Simulation summary

A (111)-oriented surface of W (tungsten) [Im-3m] (3.6 Å thin film) was studied in PBEsol, where its work function Φ equals 4.34 eV. In the lab, the (111) surface of W (Im-3m) shows a work function of 4.41 eV (bcc, (111) face).
Within PBEsol, Ag1 Co1 [P4/mmm] is found to have a ρ of 10.11 g/cm^3, an average nearest-neighbor distance ⟨d_NN⟩ of 2.641 Å, an average distance from Ag to its 12 nearest neighbors of 2.687 Å and an average distance from Co to its 12 nearest neighbors of 2.687 Å.
Within PBE, Al2 As7 Ga6 P1 [Cm] is found to have a volume of 23.3 Å³/atom.
HgMg2SeTe2 [Imm2] was studied in PET-MAD-S 1.6+D3(BJ) (machine-learned potential), where its volume equals 31.4 Å³/atom.
Within PET-OMat-S (machine-learned potential), the (010) surface of TaW3 [Cmmm] (9.0 Å film) is found to have an E_surf of 3.02 J/m^2.
Within LDA, a sheet of BN [P-6m2] (4 layers) (remark: doubtful) is found to have an E_vac − E_CBM of 2.00 eV. As measured, BN (cubic, F-43m) has an electron affinity of -0.3 eV.
A sheet of SnPt2SSe5 [Cm] (1 layer) was studied in PET-OMat-S (machine-learned potential) (remark: doubtful: it includes the strain energy of another functional's geometry), where its heat of formation equals -0.39 eV atom⁻¹.
sulvanite-type Cu3TaS4 [P-43m] was studied in PBEsol, where its average electron effective mass equals 1.23 m_0.
C2 Nb1 Ti1 [P4/mmm] was studied in PBE, where its density of states within about 0.4 eV of the Fermi energy equals 0.314 states/eV per atom.
Within HSE06@PBE, a (11-20)-oriented surface of CsAsF6 (cesium hexafluoroarsenate) [R-3] (11.1 Å thin film) is found to have a theoretical VBM–CBM gap of 8.18 eV.
A neutral Al interstitial in Al3As2Sb [I-4m2] (30-atom cell, from the pure elements) was studied in PBEsol, where its formation enthalpy equals 2.23 eV.
Mo1 S2 Se2 W1 [Cm] was studied in PBE+D3(BJ), where its hole conductivity effective mass (directional harmonic mean) equals 0.816 m_0.
Within PBE, a neutral vacancy on the molybdenum sublattice (V_{Mo}) (next to 3 S and 3 Se) in Mo1 S3 Se1 W1 [P3m1] (36-atom host supercell, chemical potentials taken from the elemental phases) (remark: doubtful: it includes the strain energy of another functional's geometry) is found to have a formation enthalpy of 5.42 eV.
Within r2SCAN, Fe2 Ni1 Pd1 Pt2 [P1] is found to have a density of states within about 0.4 eV of the Fermi energy of 0.733 states/eV per atom, a spin polarization near the Fermi level of -57.30 % and a max. atomic spin moment m_s of 3.326 μB.
Within r2SCAN+D3(BJ)-ATM, Mo1 Re1 S4 [C2/m] is found to have a density of states within about 0.4 eV of the Fermi energy of 0.393 states/eV per atom.
Within PBEsol, a phosphorus dopant on an oxygen site (P_{O}) in rutile germanium dioxide [P42/mnm] (substituted fraction x = 1/16) is found to have a cell spin magnetic moment of 0.968 μB and a max. atomic spin moment m_s of 0.384 μB.
A (10-10)-oriented surface of NiAs-type chromium antimonide [P63/mmc] (7.0 Å thin film) was studied in PBE, where its average nearest-neighbor distance ⟨d_NN⟩ equals 2.713 Å, its height difference between the highest and lowest nuclei in the film equals 5.753 Å and its shortest interatomic distance equals 2.708 Å.
Within r2SCAN, a carbon dopant on a nitrogen site (C_{N}) in Mo1 N3 W2 [R32] (substituted fraction x = 1/12) is found to have a length of lattice vector a of 4.966 Å, a c-axis length of 8.571 Å, an average distance from the dopant site to its 6 nearest neighbors of 2.170 Å and a change in average atomic volume of 0.172 %.
A free-standing 2D crystal of VCl3 (vanadium(III) chloride) [R-3] (layer count 1) was studied in r2SCAN+rVV10, where its max. atomic spin moment m_s equals 1.863 μB.
A free-standing 2D crystal of Br1 N1 Nb1 [P3m1] (layer count 1) was studied in LDA (remark: doubtful), where its work function Φ equals 5.10 eV.
A neutral germanium-on-silicon antisite defect (Ge_{Si}) in Ge1 O4 Si1 [P21/c] (36-atom host supercell, chemical potentials taken from the elemental phases) was studied in SCAN (remark: doubtful: it includes the strain energy of another functional's geometry), where its formation enthalpy equals 3.13 eV.
A neutral carbon-on-silicon antisite defect (C_{Si}) (next to 1 C) in C1 Si7 [P-43m] (32-atom simulation cell) was studied in GFN1-xTB (tight binding), where its density of states within about 0.4 eV of the Fermi energy equals 0.235 states/eV per atom.
Within PBE, a neutral lead interstitial (Pb_{i}) in Ba1 Pb1 S1 Se1 [R3m] (28-atom simulation cell) is found to have a maximum atomic displacement in the host lattice of 1.520 Å.
Within r2SCAN+D4, a (101)-oriented surface of TeO2 (tellurium dioxide) [P43212] (8.1 Å thin film) (remark: doubtful: it includes the strain energy of another functional's geometry) is found to have an E_surf of 0.49 J/m^2.